HSE06 run on rhombohedral NaYSSe [No. 160], (11-20) surface, 6.0 Å thin film finished: VBM depth below vacuum = 5.04 eV